A neutral N vacancy (site 1 of 6) in TiTa3W2N6 (P3m1) (48-atom cell, from the pure elements) was studied in r2SCAN+rVV10 (remark: doubtful: it includes the strain energy of another functional's geometry), where its formation energy equals 4.67 eV. Within r2SCAN+D4, a neutral vacant F site (VF) (site 1 of 3) in AgMg2F5 (Cmcm) (48-atom cell) is found to have a net spin moment of the cell of 1 μB and a largest spin moment on one atom of 0.178 μB.